| Crystal | Space group | Method | ΔH_f [eV atom⁻¹] |
|---|---|---|---|
| orthorhombic Mn2PuO6 | Pnnm, orthorhombic | r²SCAN+U | -2.28 |
| monoclinic C20H22O4 | C2, monoclinic | r²SCAN+rVV10 | -0.17 |
| monoclinic KTl2UCl8 | P2/m, monoclinic | r²SCAN+rVV10 | -1.76 |
| Ni8P2S | C2/m | DFT-r2SCAN | -0.33 |
| monoclinic Na3Mg2P5O16 | P2/c, monoclinic | DFT-r2SCAN | -2.57 |
| hexagonal Mg2IrAl | P63/mmc, hexagonal | DFT-r2SCAN | -0.56 |
| PbOs2O2Cl6 | Immm | r²SCAN+rVV10 | -1.03 |
| trigonal TlAgPuCl6 | P-31c, trigonal | r²SCAN+U | -1.55 |
| hexagonal Zr2RhAl3 | P63/mmc, hexagonal | DFT-r2SCAN | -0.79 |
| orthorhombic K2CuCl2F2 | Cmce, orthorhombic | DFT-r2SCAN | -2.12 |
| tetragonal LaZrAs | I4/mmm, tetragonal | DFT-r2SCAN | -1.13 |
| Ag2As2O7 | C2/m | DFT-r2SCAN | -0.86 |
| monoclinic C6H15NO4 | C2, monoclinic | r²SCAN+rVV10 | -0.41 |
| triclinic C14H13BrN2O2S | P-1, triclinic | r²SCAN+rVV10 | -0.08 |
| tetragonal Mg4PdGa | I422, tetragonal | DFT-r2SCAN | -0.36 |
| tetragonal Mg2Zr2Ag | I4/mmm, tetragonal | DFT-r2SCAN | -0.09 |
| tetragonal Rb2Hg2SnI4 | I4/mmm, tetragonal | r²SCAN+rVV10 | -0.91 |
| YbPuRu2 | R-3m | DFT-r2SCAN | -0.24 |
| tetragonal BaIr2Si2 | I4/mmm, tetragonal | DFT-r2SCAN | -0.90 |
| monoclinic La3Rh2Cu4 | C2/m, monoclinic | DFT-r2SCAN | -0.39 |
| orthorhombic LaCuGaAl2 | Imm2, orthorhombic | DFT-r2SCAN | -0.53 |
| tetragonal RhCu2Zn | I-4m2, tetragonal | DFT-r2SCAN | -0.17 |
| hexagonal Zr3Ni2CuAl3 | P-62m, hexagonal | DFT-r2SCAN | -0.59 |
| orthorhombic BaSrYNbO6 | P222, orthorhombic | DFT-r2SCAN | -3.38 |